First-principles data

## Cu$_3$Ni$_3$In$_2$Sb$_2$ (copper nickel indium antimonide) [No. 25], -3.6% biaxial strain in the (001) plane
GGA-PBEsol results
strain energy per atom: 22.19 meV atom⁻¹
average of the two in-plane principal stresses (tension taken as positive): -6.221 GPa

## zinc-blende AlP [No. 216], -2.4% biaxial strain in the (110) plane
TPSS results
strain energy per atom: 13.47 meV atom⁻¹
average of the two in-plane principal stresses (tension taken as positive): -4.368 GPa

## Cd$_3$SeTe$_2$ [No. 156], -3.6% uniaxial strain along [0001], other dimensions held
DFT-LDA results
strain energy per atom: 10.59 meV atom⁻¹
tension-positive uniaxial stress: -2.872 GPa

## MgCdZnO3 [P-3m1], -2% biaxial strain in the (11-20) plane
SevenNet-l3i5 (machine-learned potential) results
strain energy per atom: 6.980 meV atom⁻¹
average of the two in-plane principal stresses (tension taken as positive): -5.117 GPa

## BaSr$_2$Nb$_3$O$_9$ (barium strontium niobium oxide) [No. 123], +1.6% biaxial strain in the (110) plane
r2SCAN meta-GGA results
remark: doubtful
strain energy per atom: 6.081 meV atom⁻¹

## Fe3Ge [Pm-3m], -1% uniaxial strain along [110]
PET-OMat-S (machine-learned potential) results
strain energy per atom: 0.720 meV atom⁻¹
tension-positive uniaxial stress: -1.982 GPa

## ordered In$_{0.5}$Ga$_{0.25}$Al$_{0.25}$Sb [No. 25], +1.5% uniaxial strain along [010]
PET-MAD-S 1.6 (machine-learned potential) results
strain energy per atom: 1.358 meV atom⁻¹
tension-positive uniaxial stress: 0.926 GPa

## ordered Ba$_{0.5}$Sr$_{0.5}$TiO$_3$ [No. 107], +1.5% shear strain between [001] and [100]
rigid-ion Morse (force field) results
remark: doubtful
strain energy per atom: 1.124 meV atom⁻¹
shear stress τ: 1.926 GPa

## V5B2Si [I4/mcm], +2% uniaxial strain along [110]
MACE-MPA-0 (machine-learned potential) results
strain energy per atom: 4.638 meV atom⁻¹
tension-positive uniaxial stress: 6.549 GPa

## Sb$_2$Ge$_3$O$_9$, 2D sheet, +1% uniaxial strain in its plane, at right angles to a shortest lattice vector
r2SCAN meta-GGA results
strain energy per atom: 0.193 meV atom⁻¹
σ$_{2D}$ (uniaxial, tensile positive): 0.228 N/m

## W2MoN3 [P-6m2], -3% uniaxial strain along [1-100], other dimensions held
MACE-MPA-0 (machine-learned potential) results
strain energy per atom: 23.03 meV atom⁻¹
tension-positive uniaxial stress: -26.50 GPa

## HfSnO4 [Cmmm], +2.4% uniaxial strain along [100]
GGA-PBEsol results
strain energy per atom: 6.927 meV atom⁻¹
tension-positive uniaxial stress: 7.706 GPa

## K$_2$MnS$_2$ (potassium manganese sulfide) [No. 72], +1.6% uniaxial strain along [100], other dimensions held
MACE-MPA-0+D3(BJ) (machine-learned potential) results
strain energy per atom: 0.771 meV atom⁻¹
tension-positive uniaxial stress: 0.571 GPa

## Be$_3$ZnO$_4$ (beryllium zinc oxide) [No. 38], +2.25% uniaxial strain along [010]
MACE-MPA-0 (machine-learned potential) results
strain energy per atom: 2.931 meV atom⁻¹
tension-positive uniaxial stress: 4.854 GPa

## monoclinic ZrO$_2$ [No. 14], +0.75% biaxial strain in the (001) plane
DFT-LDA results
strain energy per atom: 1.700 meV atom⁻¹
average of the two in-plane principal stresses (tension taken as positive): 3.152 GPa

## ordered CuIn$_{0.5}$Ga$_{0.5}$O$_2$ [No. 164], -1.2% biaxial strain in the (0001) plane
GGA-PBEsol results
strain energy per atom: 2.749 meV atom⁻¹
average of the two in-plane principal stresses (tension taken as positive): -2.712 GPa